Computed values

ferroelectric orthorhombic hafnium dioxide, carbon substitutional on oxygen neighboring a zirconium substitutional on hafnium (CO–ZrHf), charge +1, spin 1/2, on the O site with 4 Hf at a mean 2.18 Å, about C1 symmetry, nucleus: Hf with 7 O at 2.03 to 2.25 Å, 4.51 Å from the atom with the most spin by PBEsol on HSE06 geometries (remark: the electron may be partly the host's own; the isotropic part lacks core polarization) -> isotropic hyperfine coupling constant of ¹⁷⁷Hf 13.1 MHz, ¹⁷⁷Hf anisotropic hyperfine parameter b (A∥ = a + 2b) 1.22 MHz